Computed values

At the PBE0-D3(BJ)//ωB97X-D3(BJ) level, the gas-phase dissociative electron attachment e⁻ + CF3C≡CF → CF3 + C2F⁻ (parent molecule: tetrafluoropropyne) (remark: not checked against measurements) shows a thermochemical threshold E$_{th}$(0 K) of 2.23 eV.
According to r2SCAN-D4//ωB97X-D3(BJ), the gas-phase dissociative electron attachment e⁻ + HfF4(PMe3) → HfF3(PMe3) + F⁻ (remark: not checked against measurements) has a thermochemical threshold E$_{th}$(0 K) of 3.63 eV.